Q: What does PBE, from the Fermi surface give for AuSiY (P63/mmc)?
A: The mean plasma frequency is 3.34 eV.

Q: What does r²SCAN, from the Fermi surface give for AlCSc (Cmcm)?
A: The mean plasma frequency is 2.63 eV.

Task: estimate the PBE, from the Fermi surface result for Ga2GeW (P42/mnm).
Answer: mean plasma frequency 2.58 eV

Q: What does r²SCAN, from the Fermi surface give for MgO4Pt3 (C2/m)?
A: The mean plasma frequency is 4.31 eV.

Q: What does r²SCAN+rVV10, from the Fermi surface give for Ga2IY2 (P63/mmc)?
A: The mean plasma frequency is 3.02 eV.

Task: estimate the r²SCAN+rVV10, from the Fermi surface result for Cu2LiSn (P63/mmc).
Answer: mean plasma frequency 6.09 eV

Q: What does r²SCAN, from the Fermi surface give for MgSi2Y2 (P4/mbm)?
A: The mean plasma frequency is 2.70 eV.

Task: estimate the r²SCAN+rVV10, from the Fermi surface result for LiCa2NiN2 (Pmmm).
Answer: mean plasma frequency 3.33 eV

Task: estimate the r²SCAN+rVV10, from the Fermi surface result for Zr2SnB (P63/mmc).
Answer: mean plasma frequency 3.96 eV

Task: estimate the r²SCAN+rVV10, from the Fermi surface result for NbTe2 (Fd-3m).
Answer: mean plasma frequency 2.91 eV

Task: estimate the r²SCAN, from the Fermi surface result for CuGa2Zr (P4/mmm).
Answer: mean plasma frequency 5.04 eV

Task: estimate the r²SCAN, from the Fermi surface result for CaP2Pa (R-3m).
Answer: mean plasma frequency 1.44 eV